Computed values

Q: What does r2SCAN molecular dynamics give for the recoil ejection of HfBr from the surface of reconstructed bare monoclinic HfO2(001) with O then replaced by 2 Br at 0.9 per nm² (kick along the outward normal to the group HfBr as a whole with ligands that it shared with its neighbours, which has 4 Hf-O and 1 Hf-Br bonds to the surface and whose Hf lies 1.93 Å below the highest atom, 1.06 nm² cell at 0 K, one trajectory after a recoil of 22.05 eV, the departing fragment being the kicked atoms with any ligands that hung on them, less any that have broken away)?
A: The magnetic moment within the departing fragment's atomic spheres (at 118.91 fs) is 0.00 μB, the magnetic moment within the departing fragment's atomic spheres (at 142.34 fs) is 0.00 μB, the magnetic moment within the departing fragment's atomic spheres (at 175.34 fs) is 0.00 μB, the magnetic moment within the departing fragment's atomic spheres (at 211.34 fs) is 0.00 μB and the magnetic moment within the departing fragment's atomic spheres (at 250.34 fs) is 0.03 μB.

Task: estimate the HSE06 ΔSCF on r2SCAN geometries result for an In atom (with a share of the trapped electrons; neighbours O at 2.15, 2.15, 2.18, 2.21 and 2.45 Å; nearest metal In at 2.86 Å; 2.67 Å from the defect) at interstitial H (charge -1; as a hydroxyl; nearest metals In at 2.4 Å, In at 2.5 Å, In at 2.7 Å, In at 2.9 Å and In at 2.9 Å) in non-crystalline In2O3 (remark: not checked against measurements; a learned potential made the glass; it may ionize in a larger cell; metals trap two of the electrons, and in HSE06 such forms are almost never as stable as charge +1; includes a lasting rearrangement of the glass; without the cell's charged background, about 0.2 eV higher per unit of positive charge).
Answer: core-level In 3d binding-energy shift (relative to its element's mean in the defect-free film) -0.89 eV

Q: What does r2SCAN-D4//ωB97X-D3(BJ) give for the product-side complex on the gas-phase ligand-exchange pathway from GaF3 + SnCl4 to GaClF2 + SnCl3F (singlet state) (remark: not checked against measurements)?
A: The enthalpy at 298 K relative to the separated reactants is -118.1 kJ/mol.

Task: estimate the TASK result for a Si vacancy with 4 N in place of 4 C beside it near the interface of nitrided SiO2 on the polar faces of 4H-SiC (nitrided SiO2/4H-SiC interface 1 (Si face, (0001)), 3.2 Å into the 4H-SiC) (remark: one site in one model; the same calculation in HSE06 missed its lab check).
Answer: transition level above valence band of 4H-SiC (+2/0) 0.16 eV